Calculated properties

With DFT-LDA, we obtain for YSbO₄ (I4₁/amd, No. 141) a formation energy of -2.38 eV atom⁻¹.
Calculations on TaCu (R-3m, No. 166) with GGA-PBE yield a density of states N(E) averaged over approximately EF ± 0.2 eV of 0.763 states/eV per atom.
With SevenNet-l3i5 (machine-learned potential), we obtain for MgZnHf₂O₆ (R3, No. 146) a bulk modulus B of 142 GPa.
With GGA-PBEsol, we obtain for ordered CoGe₀.₂₅Si₀.₇₅ (R3, No. 146) (+2.4% shear strain between [0001] and [11-20]) a mean distance to the closest neighbouring atom of 2.303 Å, a shortest Co nearest-neighbour distance of 2.288 Å and a longest Co–neighbour distance in the first coordination sphere of 2.794 Å.
Calculations on Rb₃MgCo₂F₉ (P4/mmm, No. 123) with r2SCAN meta-GGA yield a max. atomic spin moment ms of 2.770 μ_B.
Calculations on Hf₄Ta₂CN₅ (P-3m1, No. 164) with GGA-PBE (remark: doubtful: it includes the strain energy of another functional's geometry) yield a formation energy of -1.30 eV atom⁻¹.
With DFT-LDA, we obtain for Li₂AsCl (P-6m2, No. 187) (at 2 GPa) (remark: doubtful) a density of states N(E) averaged over approximately EF ± 0.2 eV of 0.090 states/eV per atom.
Calculations on CaCuV₄O₁₂ (P-1, No. 2) (+1.5% biaxial strain in the (001) plane) with GGA-PBE yield a magnetic moment of 0.06 Bohr magnetons per atom.